{"formula": "OH-terminated amorphous SiO2 (4.1 OH nm⁻²)", "case": "(ethylcyclopentadienyl)(pyrrolyl)ruthenium adsorbed, 1.45 nm² surface unit cell, gas-phase pressure of 10 Pa", "xc": "transition-state theory on ωB97M-V//r2SCAN+rVV10", "remark": "not checked against measurements; one patch of a glass that a learned potential made; the slab has a lower form", "log10(θ) at adsorption-desorption equilibrium for the intact molecule, 250 °C, reactions ignored": -1.1}
{"formula": "Mo(110) with a (2×1) overlayer of 0.5 ML O in threefold hollow sites", "case": "HfCl4 adsorbed, 1.12 nm² surface unit cell, gas-phase pressure of 10 Pa", "xc": "transition-state theory on r2SCAN+rVV10", "remark": "not checked against measurements", "log10(θ) at adsorption-desorption equilibrium for the intact molecule, 250 °C, reactions ignored": 0.0}
{"formula": "bare TiN(100)", "case": "hexanethiol adsorbed, 1.16 nm² cell, gas at 10 Pa", "xc": "transition-state theory on optB88-vdW//r2SCAN+rVV10", "remark": "not checked against measurements; crowded by its periodic images", "log10(θ) at adsorption-desorption equilibrium for the intact molecule, 250 °C, reactions ignored": -2.3}
{"formula": "amorphous HfO2 with 6.7 OH per nm²", "case": "dichlorobis(cyclopentadienyl)hafnium adsorbed on a full inhibitor layer of aniline (bound by aniline + OH* → C6H6N* + H2O; 4.2 per nm²), 1.19 nm² cell, gas at 10 Pa", "xc": "transition-state theory on ωB97M-V//r2SCAN+rVV10", "remark": "not checked against measurements; one patch of a glass that a learned potential made; with estimated vibrations", "log10(θ) at adsorption-desorption equilibrium for the intact molecule, 250 °C, reactions ignored": -6.3}
{"formula": "amorphous Al2O3 with 7.2 OH per nm²", "case": "1-octanethiol adsorbed, 2.22 nm² cell, gas at 10 Pa", "xc": "transition-state theory on r2SCAN+rVV10", "remark": "not checked against measurements; one patch of a glass that a learned potential made; the slab has a lower form", "log10(θ) at adsorption-desorption equilibrium for the intact molecule, 250 °C, reactions ignored": -3.6}
{"formula": "bare Co(0001)", "case": "butanethiol adsorbed, 0.84 nm² cell, gas at 10 Pa", "xc": "transition-state theory on optB88-vdW//r2SCAN+rVV10", "remark": "not checked against measurements", "log10(θ) at adsorption-desorption equilibrium for the intact molecule, 250 °C, reactions ignored": -0.9}
{"formula": "OH-terminated amorphous Ta2O5 (4.7 OH nm⁻²)", "case": "bis(ethylcyclopentadienyl)ruthenium adsorbed on a full inhibitor layer of acetic acid (bound by AcOH + OH* → C2H3O2* + H2O; 3.9 per nm²), 1.27 nm² surface unit cell, gas-phase pressure of 10 Pa", "xc": "transition-state theory on HSE06-D3(BJ)//r2SCAN+rVV10", "remark": "not checked against measurements; one patch of a glass that a learned potential made; the slab has a lower form; with estimated vibrations", "log10(θ) at adsorption-desorption equilibrium for the intact molecule, 250 °C, reactions ignored": -6.4}
{"formula": "bare Cu(111)", "case": "tetrakis(tert-butoxo)hafnium adsorbed on a full inhibitor layer of acetic acid (bound by AcOH → C2H3O2* + ½ H2; 6.7 per nm²), less one molecule per cell,, 1.48 nm² cell, gas at 10 Pa", "xc": "transition-state theory on rev-vdW-DF2//r2SCAN+rVV10", "remark": "not checked against measurements; with estimated vibrations", "log10(θ) at adsorption-desorption equilibrium for the intact molecule, 250 °C, reactions ignored": -11.8}